According to DFT (PBEsol), Fe3SO6 in #146 has a net magnetic moment μ of 0.40 μB per atom.

At the DFT (LDA) level, Ga4B3P7 in #8 (remark: doubtful) shows a hole effective mass (harmonic mean over directions) of 0.264 mₑ.